Calculated properties

Crystal, Symmetry, System, Theory, Result
(10-11) Sr4In2Ga surface, R-3m, thickness t = 14.3 Å, WC, work function 2.80 eV
(100) Ti2VGe2 surface, P4/mbm, thickness t = 13.1 Å, r2SCAN+D3(BJ)-ATM, work function 4.01 eV
TiAgCuAl9, P4mm, "neutral aluminum-site vacancy (VAl) (next to 8 Al, 2 Cu and 2 Ti), 24-atom simulation cell", DFT (PBEsol), D(E) averaged from about 0.4 eV below to about 0.4 eV above E_F 0.470 states/eV per atom
Mg3Zr, P63/mmc, -, hybrid DFT (HSE06), D(E) averaged from about 0.4 eV below to about 0.4 eV above E_F 0.465 states/eV per atom
Hf3Pt2Se10, C2/m, -, GAM, m_e* 0.55 m_0
Hg2SSe, I-42d, "(110) surface, 12.7 Å film", HISS, electron affinity χ 4.84 eV
NbWRuCo5, Pmm2, "neutral tungsten-site vacancy (VW), 32-atom simulation cell", WC, D(E) averaged from about 0.4 eV below to about 0.4 eV above E_F 1.264 states/eV per atom
(001) CsInBr2 surface, C2/c, thickness t = 16.7 Å, PET-OMAD-S (machine-learned potential), surface energy σ 0.06 J/m²
SrPd6In6, C2/m, "neutral Pd interstitial, 26-atom cell", DFT (r2SCAN), D(E) averaged from about 0.4 eV below to about 0.4 eV above E_F 0.419 states/eV per atom
Sr2PdAl, R3m, "(11-20) surface, 17.4 Å film", r2SCAN+SOC, D(E) averaged from about 0.2 eV below to about 0.2 eV above E_F 0.761 states/eV per atom
MgHg3S3Se, R3m, "neutral magnesium antisite on the mercury site (MgHg) (next to 3 S and 1 Se), 32-atom cell, μ_i = μ_i(pure element)", DFT (r2SCAN), formation energy E_f -2.70 eV
RbCaVI4Cl2, C2, -, PET-OMat-S (machine-learned potential), V/N 41.0 Å3/atom